When a complex of a Mo substitutional on W and a Cl substitutional on S (MoW–ClS) in 2H-S2W (2H structure, lattice parameters fixed at measured values, net charge +1) is calculated with r²SCAN (remark: such values missed their lab check, which had only other elements), the average initial-state S 2p core-level shift (CLS, binding-energy scale) from pristine bulk for 2 atoms in the shell 2.5 Å from the defect center, lower in value of the shell's 2 environments is 0.46 eV, the initial-state ΔEB(S 2p) w.r.t. perfect crystal (one atom at r = 2.5 Å from defect center, higher-valued of 2 site types at this r) is 0.51 eV, the W 4f core-electron binding energy shift ΔCEBE referenced to defect-free bulk (initial-state model, mean of 2 atoms at a distance of 2.6 Å from the defect centre) is 0.72 eV, the W 4f core-electron binding energy shift ΔCEBE referenced to defect-free bulk (initial-state model, mean of 2 atoms at a distance of 3.4 Å from the defect centre) is 0.45 eV, the S 2p core-electron binding energy shift ΔCEBE referenced to defect-free bulk (initial-state model, mean of 3 atoms at a distance of 3.4 Å from the defect centre) is 0.47 eV and the W 4f core-electron binding energy shift ΔCEBE referenced to defect-free bulk (initial-state model, mean of 2 atoms at a distance of 4.0 Å from the defect centre) is 0.41 eV.